V2FePt9 (P4/mmm) by PET-OMat-S (machine-learned potential) => wavenumber of the lowest-lying optical phonon at the Brillouin zone centre (negative if imaginary) 61.25 1/cm
CaNi2Ga (P6_3/mmc) by PET-OMat-S (machine-learned potential) => wavenumber of the lowest-lying optical phonon at the Brillouin zone centre (negative if imaginary) 43.09 1/cm
anhydrous phase B (Mg14Si5O24), -1% isotropic strain within the (001) plane by DFT-PBEsol => wavenumber of the lowest-lying optical phonon at the Brillouin zone centre (negative if imaginary) 114.5 1/cm
Sc4GaC2Pb (P-6m2) by hybrid DFT (HSE06) => wavenumber of the lowest-lying optical phonon at the Brillouin zone centre (negative if imaginary) 52.66 1/cm
rocksaline MgMoN2, -1.5% isotropic strain within the (0001) plane by DFT-PBEsol => wavenumber of the lowest-lying optical phonon at the Brillouin zone centre (negative if imaginary) 126.2 1/cm, mean electronic dielectric constant ε_∞ 11.04, directionally averaged long-wavelength refractive index 3.322
HgZn6Te7 (I-4m2) by MACE-MPA-0 (machine-learned potential) => wavenumber of the lowest-lying optical phonon at the Brillouin zone centre (negative if imaginary) 24.48 1/cm
ZrPtSi (P-62m) by DFT-PBEsol => wavenumber of the lowest-lying optical phonon at the Brillouin zone centre (negative if imaginary) 66.07 1/cm
Sr2Rh4NiSn3 (P-4m2) by MACE-MPA-0 (machine-learned potential) => wavenumber of the lowest-lying optical phonon at the Brillouin zone centre (negative if imaginary) 23.42 1/cm
ZrB2C (R-3m), in the unit cell of UB2C by MACE-MPA-0 (machine-learned potential) => wavenumber of the lowest-lying optical phonon at the Brillouin zone centre (negative if imaginary) -103.5 1/cm
TiTa2MoO6 (R3) by MACE-MPA-0 (machine-learned potential) (remark: doubtful: it relaxed to a cell whose proportions differ from the given one's by over 8%) => wavenumber of the lowest-lying optical phonon at the Brillouin zone centre (negative if imaginary) 77.04 1/cm
MgZnSe2 (P-6m2), under uniaxial strain of +1% in the [0001] direction by DFT-PBEsol => wavenumber of the lowest-lying optical phonon at the Brillouin zone centre (negative if imaginary) -111.5 1/cm
CdSiS (P3m1) by r2SCAN+rVV10 => wavenumber of the lowest-lying optical phonon at the Brillouin zone centre (negative if imaginary) 25.71 1/cm
CoAg3 (Pm-3m) by EAM (force field) => wavenumber of the lowest-lying optical phonon at the Brillouin zone centre (negative if imaginary) 120.0 1/cm
TiPd2CoSi4 (Pm) by PET-OMat-S (machine-learned potential) => wavenumber of the lowest-lying optical phonon at the Brillouin zone centre (negative if imaginary) 84.96 1/cm
PtCu3Al4 (Im-3m) by EAM (force field) => wavenumber of the lowest-lying optical phonon at the Brillouin zone centre (negative if imaginary) -61.56 1/cm
Cd2HgZn2Se5 (R3m) by SevenNet-l3i5 (machine-learned potential) => wavenumber of the lowest-lying optical phonon at the Brillouin zone centre (negative if imaginary) 21.70 1/cm
AgTi4 (R-3m) by EAM (force field) => wavenumber of the lowest-lying optical phonon at the Brillouin zone centre (negative if imaginary) 51.18 1/cm
YPO4 (I4_1/amd) by DFT-PBEsol => wavenumber of the lowest-lying optical phonon at the Brillouin zone centre (negative if imaginary) -707.0 1/cm
CaAgBi2 (P4/nmm) by DFT (r2SCAN) => wavenumber of the lowest-lying optical phonon at the Brillouin zone centre (negative if imaginary) 10.68 1/cm
SiSn (P6_3mc), +2% isotropic strain within the (0001) plane by DFT-PBEsol => wavenumber of the lowest-lying optical phonon at the Brillouin zone centre (negative if imaginary) 46.59 1/cm
Co2Pt2PdMn2Ni (C2/m) by PET-OMat-S (machine-learned potential) => wavenumber of the lowest-lying optical phonon at the Brillouin zone centre (negative if imaginary) 81.25 1/cm
Sr2AuIn (Amm2) by DFT-PBEsol => wavenumber of the lowest-lying optical phonon at the Brillouin zone centre (negative if imaginary) 60.71 1/cm
Nb5Co2 (I4/mmm) by DFT-PBEsol => wavenumber of the lowest-lying optical phonon at the Brillouin zone centre (negative if imaginary) 53.31 1/cm
Sc2GaZn (Fm-3m) by DFT-PBEsol => wavenumber of the lowest-lying optical phonon at the Brillouin zone centre (negative if imaginary) 148.0 1/cm
VTaMoMn (P4_2/mmc) by SevenNet-l3i5 (machine-learned potential) => wavenumber of the lowest-lying optical phonon at the Brillouin zone centre (negative if imaginary) 99.07 1/cm
Au3TaS3Te (R3m) by DFT-PBEsol => wavenumber of the lowest-lying optical phonon at the Brillouin zone centre (negative if imaginary) 31.03 1/cm
CsNa2AsSe4 (I-42m) by DFT-PBEsol => wavenumber of the lowest-lying optical phonon at the Brillouin zone centre (negative if imaginary) 25.20 1/cm
Co2BC3 (Fmmm) by DFT-PBEsol => wavenumber of the lowest-lying optical phonon at the Brillouin zone centre (negative if imaginary) 106.8 1/cm
C2H12F6N6Ti (C2/m), external pressure of 4 GPa by rVV10 => wavenumber of the lowest-lying optical phonon at the Brillouin zone centre (negative if imaginary) 60.65 1/cm
delafossite CuInO2 (R-3m) by DFT (LDA) => wavenumber of the lowest-lying optical phonon at the Brillouin zone centre (negative if imaginary) 117.8 1/cm
C6H5ClN2 (P-1), external pressure of 2 GPa by PET-OMat-S+D3(BJ) (machine-learned potential) => wavenumber of the lowest-lying optical phonon at the Brillouin zone centre (negative if imaginary) 19.42 1/cm
W2Mn3Au (P63/mmc) by DFT-PBEsol => wavenumber of the lowest-lying optical phonon at the Brillouin zone centre (negative if imaginary) 60.31 1/cm